Calculated properties

Ta2NbMoCo8 in P3m1 by GGA-PBEsol => lattice constant a 4.680 Å, lattice constant c 7.630 Å
Zr<sub>2</sub>TiNbN<sub>4</sub> in P4mm, No. 99, neutral nitrogen vacancy (VN) (next to 1 Ti and 5 Zr), 32 atoms/cell by HISS => density of states within about 0.4 eV of the Fermi level 0.316 states/eV per atom
Sc2HfIn in P4/mmm, (110) surface, 4.6 Å film by r²SCAN => work function 3.7 eV
Au<sub>2</sub>Al in Cmc2<sub>1</sub>, No. 36 by GGA-PBEsol => formation energy -0.3 eV/atom [measured: Au2Al (γ): formation enthalpy = -104.7 kJ/mol]
La<sub>2</sub>AgAs in Cmcm, No. 63, (001)-oriented surface, 8.8 Å slab by HSE => density of states within about 0.2 eV of the Fermi level 0.527 states/eV per atom
YAlSi<sub>2</sub> in P-3m1, No. 164, (10-11)-oriented surface, 6.7 Å slab by r²SCAN => work function 4.3 eV
ordered Cd<sub>0.75</sub>Hg<sub>0.25</sub>S in Pmn2<sub>1</sub>, No. 31, (110)-oriented surface, 10.8 Å slab by HSE => ionization potential 6.5 eV
Ba<sub>5</sub>Al<sub>5</sub>P in P-6m2, No. 187 by BEEF-vdW => density of states within about 0.4 eV of the Fermi level 0.422 states/eV per atom
CsGdTe4 in P4/nbm, (100) surface, 6.8 Å film by r²SCAN => surface energy 0.3 J/m2
MnFe<sub>2</sub>Ni in I4/mmm, No. 139 by PET-OMat-S (machine-learned potential) => bulk modulus 159 GPa
ordered Sn<sub>0.25</sub>Ge<sub>0.5625</sub>Si<sub>0.1875</sub> in P1, No. 1, gallium-on-germanium substitution (GaGe) (site 7 of 9), 1 out of 18 by N12 => substitution energy 0.1 eV
HfTeHI in R3m, No. 160, two-dimensional crystal, thickness of 2 layers by rVV10 => cleavage energy 0.5 J/m2
Cs<sub>2</sub>AuBr<sub>7</sub> in I4/mmm, No. 139, (100)-oriented surface, 11.9 Å slab by r²SCAN => electron affinity 5.3 eV
CaMg<sub>2</sub>Rh in Pnma, No. 62, neutral calcium vacancy (VCa), 32 atoms/cell by SCAN+rVV10 => density of states within about 0.4 eV of the Fermi level 0.432 states/eV per atom
Sc<sub>3</sub>Zr<sub>3</sub>FeBi<sub>2</sub> in P-62m, No. 189, neutral scandium-on-zirconium antisite defect (ScZr), 27-atom supercell, referenced to the pure elements by r²SCAN (remark: doubtful: the cells may differ in a second way, such as a distortion that only some of them made, so their differences needn't come from the stated change) => formation energy -0.5 eV
BaFeO<sub>6</sub>I in P312, No. 149, (11-20)-oriented surface, 5.2 Å slab by GGA-PBEsol (remark: not the ground state; doubtful) => ionization potential 5.4 eV